Crystal & Space group & Case & Functional & Remark & κ$_{ph}$ [W/(m K)] & Isotopically pure κ$_{ph}$ [W/(m K)] & Lattice thermal conductivity including grain-boundary scattering (100 nm grains) [W/(m K)] & Lattice thermal diffusivity (D$_{lat}$) [mm²/s] & Isochoric heat capacity Cv [MJ/(m³ K)] & Anharmonic linewidth/frequency (heat-capacity-weighted, %) \\
\hline
NbO2 & P-1 & at 600 K & r²SCAN & metallic, and in good metals electrons carry most of the heat; the lattice part leaves out scattering by electrons, so may be too high & 3.7 & 3.7 & 3.0 & 1.2 & 3.01 & 4.4 \\
Ba$_3$Mn$_2$ZrO$_9$ & P6$_3$/mmc & 300 K & r2SCAN+U & - & 5.8 & 5.9 & 3.8 & 2.4 & 2.47 & 1.4 \\